Calculations on Zr6RuSb2 (#189) with PBEsol yield a bulk resistivity at room temperature of 98 micro-ohm cm.

Calculations on ScMg2Ga2Al5 (Cmmm) with r²SCAN yield a formation energy per atom of -0.2 eV per atom.

Calculations on Li2ZrF6 (P-31m) with r²SCAN, of the electrons alone, at long wavelengths yield a RI of 1.506 and an optical anisotropy Δn of 0.009.

Calculations on Sc3CdN (#221) with r²SCAN+rVV10 yield a formation energy per atom of -1.2 eV per atom.

With r²SCAN, we obtain for antiferroelectric NaCN (Pmmn) a theoretical density of 1.72 g/cm³, a formation energy with respect to competing phases of 191 meV atom⁻¹ and a cohesive energy (E_coh) of 4.79 eV per atom. In experiments on NaCN (Fm-3m), the density is 1.546 g/cm³.

Calculations on Li2CdI4 (I-42m) with r²SCAN+rVV10 yield a formation energy per atom of -1.1 eV per atom.

Calculations on MgTiH4 (#123) with r²SCAN yield a net magnetic moment μ of 0.0 Bohr magnetons per atom.

Calculations on Cs6PtPb8 (R-3) with r²SCAN+rVV10 yield a maximum Drude plasma frequency of 2.80 eV and a ratio of the highest to the intermediate plasma energy ħω_p of 5.1.

With r²SCAN, we obtain for Li2PbSiO4 (#121) (remark: without LO-TO splitting) a highest-frequency Γ mode without LO–TO splitting of 865 cm⁻¹.

With r²SCAN, we obtain for InRhO3 perovskite a mean atomic volume of 11 Å³ per atom.

Calculations on LiCaAu2 (#225) with r²SCAN yield a solar-weighted absorptance of a planar surface of 34 %, a quasi-static Q_LSPR (−ε1/ε2) at 633 nm of 0.27, an optical reflectivity at a wavelength of 633 nm of 62 %, a visible light transmittance of a film 10 nm thick of 24 %, a reflectance contrast between polarisations at 633 nm of 0 points and an intermediate-to-maximum principal plasma frequency ratio of 1.

With r²SCAN, we obtain for YNi5 (P6/mmm) a current spin polarization of 8 %, a min. plasma freq. over all directions of 4.17 eV, a plasma frequency maximized over polarization directions of 4.81 eV, a resistivity × mean free path (ρλ) of 10.6 10⁻¹⁶ Ω m², a minimum ρλ over the transport axes of 8.6 10⁻¹⁶ Ω m² and a product of bulk resistivity and mean free path along the least favourable axis of 12.1 10⁻¹⁶ Ω m².